Calculated properties

r2SCAN+rVV10 run on clean GaAs(001)-c(4×4)β surface, reaction AsH3(g) → AsH2* + H* (dissociative adsorption) at the two atoms of one dimer (bare As and bare As), dimer in the middle position of its block, in-plane cell area 1.28 nm² (remark: other bonds change too) finished: r(As-As), bond formed, in the product geometry = 2.54 Å, new H-As bond length in the product = 1.51 Å